First-principles data

[r²SCAN] Y2Ga2Te [R-3m]: DOS at the Fermi level (SOC included) = 0.16 per eV per atom